Crystal, Space group, Functional, Result
ullmannite-type BiIrTe, -, DFT-PBEsol, Voigt–Reuss–Hill shear modulus 71.01 GPa; Hill-averaged Young's modulus 179.3 GPa; C11 243.7 GPa; C12 66.79 GPa; C44 61.29 GPa
BaZn2Al3, P6/mmm, PET-OMAD-S (machine-learned potential), Voigt–Reuss–Hill shear modulus 38.85 GPa; Hill-averaged Young's modulus 95.82 GPa; C11 103.5 GPa; C12 30.12 GPa; C13 38.48 GPa; C33 120.2 GPa
In2CuAgSe3S, "P1, No. 1", DFT-PBEsol, Voigt–Reuss–Hill shear modulus 18.65 GPa; Hill-averaged Young's modulus 50.74 GPa; highest Γ-point phonon frequency of the simulation cell 296.4 cm⁻¹; mixing enthalpy with respect to I-4 AgCuIn2Se4 and I-4 AgCuIn2S4 1.262 meV/atom; Poisson's ratio (Voigt–Reuss–Hill average) 0.360; polycrystalline longitudinal sound velocity 3.898 km s⁻¹
Sn3TeSeI2, "Cm, No. 8", DFT (LDA), Voigt–Reuss–Hill shear modulus 12.10 GPa; Hill-averaged Young's modulus 31.13 GPa; highest Γ-point phonon frequency of the simulation cell 154.0 cm⁻¹; mixing enthalpy with respect to C2/m Sn3Se2I2 and C2/m Sn3Te2I2 2.102 meV/atom; Poisson's ratio (Voigt–Reuss–Hill average) 0.287; polycrystalline longitudinal sound velocity 2.645 km s⁻¹
La6TeS12, R-3, PET-OMat-S (machine-learned potential), Voigt–Reuss–Hill shear modulus 15.05 GPa; Hill-averaged Young's modulus 41.30 GPa; C11 80.07 GPa; C12 46.87 GPa; C13 40.91 GPa; C33 69.85 GPa
WScLu5O12, "P1, No. 1", PET-OMAD-S (machine-learned potential), Voigt–Reuss–Hill shear modulus 54.48 GPa; Hill-averaged Young's modulus 142.1 GPa; Poisson's ratio (Voigt–Reuss–Hill average) 0.304; polycrystalline longitudinal sound velocity 4.640 km s⁻¹; S-wave velocity of the polycrystalline material 2.463 km s⁻¹; elastic-constant Debye temperature T_D 352.1 K
Au3RbTe2, "P-3m1, No. 164", PET-OMat-S (machine-learned potential), Voigt–Reuss–Hill shear modulus 1.95 GPa; Hill-averaged Young's modulus 5.30 GPa; C11 8.27 GPa; C12 5.09 GPa; C13 5.76 GPa; C33 6.36 GPa
NiZnO2, "Pmmm, No. 47", rigid-ion Morse (force field), Voigt–Reuss–Hill shear modulus 115.0 GPa; Hill-averaged Young's modulus 287.6 GPa; highest Γ-point phonon frequency of the simulation cell 732.1 cm⁻¹; Poisson's ratio (Voigt–Reuss–Hill average) 0.250; polycrystalline longitudinal sound velocity 6.974 km s⁻¹; S-wave velocity of the polycrystalline material 4.025 km s⁻¹